DFT-r2SCAN predicts that the (310) surface plane of ScRu4Ga3 (Im-3m, cubic) has a surface energy of 2.16 J/m². r²SCAN+DMFT at 600 K, paramagnetic, with an assumed rate for phonons gives Ru3IrO8 (Immm, orthorhombic) (remark: with mostly assumed scattering) a resistivity at 600 K by DMFT of 69 μΩ cm and a Seebeck coefficient at 600 K by DMFT of -7.5 μV/K.